First-principles data

r2SCAN+U+rVV10 gives I3KMn in No. 62 a maximum altermagnetic splitting ΔE_max of 0.12 eV, an average altermagnetic (AM) splitting of opposite-spin bands of 0.012 eV and an energy by which the lowest altermagnetic ordering is favored over its best non-AM competitor of 2.2 meV per magnetic atom.
DFT (r2SCAN) predicts that Tb3ScS6 in R3 has an average volume per atom of 24 Å³/atom.
HSEsol predicts that tetragonal AgTe2Tm has an average volume per atom of 28 Å³/atom.
r2SCAN+U gives MnMo2O6 in No. 58 an average volume per atom of 11 Å³/atom.